- In5Cl3I2 [C2/m], (100) surface, 6.3 Å film: hybrid DFT (HSE06) theoretical bandgap 2.57 eV
- YTaAl [P4/nmm], (100) surface, 10.1 Å film: vdW-DF WF 3.06 eV
- Ag1 Ni1 Pt2, thin film exposing the (11-20) face, thickness ≈ 8 Å, Au substituted for the outermost Ag: DFT-PBEsol net magnetic moment μ 0.36 μ_B/atom
- Ba2VS4 [P21/m]: DFT-PBEsol near-Fermi-level density of states (DOS, window half-width ≈ 0.4 eV) 0.420 states/eV per atom, spin polarization ratio near the Fermi energy 87.15 %, largest local spin magnetic moment μ<sub>spin</sub> 0.808 Bohr magnetons
- Al1 Ga2 N1 P2 [Cm, #8]: DFT (r2SCAN) a 12.32 angstrom, lattice constant b 3.625 angstrom, c-axis length 10.24 angstrom
- Hf1 N2 Sc1 [P4/mmm, #123]: PET-OMat-S (machine-learned potential) average volume per atom 11.5 Å³/atom
- In3 Pt1 Y4 [P4/mmm, #123], Pt-site Ag, 1 of 4 replaced: DFT (r2SCAN) near-Fermi-level density of states (DOS, window half-width ≈ 0.4 eV) 0.552 states/eV per atom
- Pd5 Pt2 [C2/m, #12], (001) facet, 12.2 Å slab: WC theoretical bandgap 0.00 eV
- Cd3Hg2S4Se [I-4m2], (100) surface, 4.2 Å film: DFT-PBEsol VBM depth below vacuum 5.51 eV
- Ti3Ru4Zn [R-3m], (11-20) surface, 8.6 Å film: hybrid DFT (HSE06) theoretical bandgap 0.00 eV
- Ge1 O2 [Pna2<sub>1</sub>, #33], (010) facet, 14.3 Å slab: HSEsol theoretical bandgap 4.00 eV [measured: bulk Ge1 O2 (rutile, P42/mnm): band gap 4.68 eV]
- S1 Se1 Zr1 [Imma, #74]: DFT-PBEsol bulk modulus B<sub>0</sub> 40 GPa
- Be1 O6 V2 [C2, #5], O-site N (site 3 of 3), 4.17% N doping: hybrid DFT (HSE06) theoretical largest gap near E<sub>F</sub> 2.608 eV, theoretical occupied-unoccupied gap 2.608 eV, net spin magnetic moment per cell 1 Bohr magnetons, largest local spin magnetic moment μ<sub>spin</sub> 0.696 Bohr magnetons
- Hf1 Mg1 Zn1 [P4/nmm, #129]: DFT-PBEsol (remark: without LO-TO splitting) highest phonon wavenumber at q = 0 (without LO–TO splitting) 258 cm⁻¹
- pyrite-type LiO<sub>2</sub>, (001) facet, 9.6 Å slab: PBEsol+D3(BJ) VBM depth below vacuum 4.75 eV
- Al3 Hf3 Pd2 Rh1 [P-62m, #189], (10-10) facet, 18.6 Å slab: HSEsol (remark: doubtful: it includes the strain energy of another functional's geometry) surface energy γ 2.26 J/m^2
- Ca1 Pb4 S5 [Immm, #71]: SG4 E<sub>form</sub> -0.81 eV per atom
- ordered Mg<sub>0.5</sub>Hg<sub>0.5</sub>S [I-42d, #122], neutral missing Mg atom, calculated in a cell of 40 atoms: DFT (r2SCAN) average outward breathing displacement of the defect's nearest neighbours -0.077 angstrom, maximum atomic displacement in the host lattice 0.144 angstrom
- Pt1 Rh1 Ti1 Zn1 [I-4m2, #119]: DFT (r2SCAN) near-Fermi-level density of states (DOS, window half-width ≈ 0.4 eV) 0.341 states/eV per atom
- Al4 Au4 Ba3 [I-42m, #121], neutral missing Al atom, calculated in a cell of 33 atoms: DFT (r2SCAN) average outward breathing displacement of the defect's nearest neighbours 0.203 angstrom, maximum atomic displacement in the host lattice 0.755 angstrom
- Al1 As3 Ga5 Sb3 [Pm, #6], neutral antisite Al on the Ga sublattice (site 5 of 5), 24-atom host supercell, chemical potentials taken from the elemental phases: DFT (r2SCAN) (remark: doubtful) energy of formation -0.19 eV
- Ba5 Ca1 [P4/mmm, #123]: r2SCAN+SOC near-Fermi-level density of states (DOS, window half-width ≈ 0.2 eV) 1.272 states/eV per atom
- Br5 P1 Rb2, thin film exposing the (100) face, approximately 12 Å thick, indexed in the unit cell of the ordered structure: hybrid DFT (HSE06) theoretical direct band gap 3.028 eV
- Al2 Mg3 Pd4 [P-3m1, #164]: DFT (r2SCAN) near-Fermi-level density of states (DOS, window half-width ≈ 0.4 eV) 0.357 states/eV per atom